First-principles data

NaAlI4 (sodium aluminum iodide) [Pnma], magnesium substitutional on sodium, 1-in-4 replacement | r2SCAN | a: 14.89 Å | lattice parameter b: 8.226 Å | c-axis lattice parameter: 8.327 Å | avg. dopant–NN distance (6 neighbors): 3.383 Å | volume change per atom: 0.988 %
CsCl-type HgLa, sodium substitutional on lanthanum, 1-in-16 replacement | PBE | a: 3.906 Å | avg. dopant–NN distance (8 neighbors): 3.384 Å | volume change per atom: -0.594 %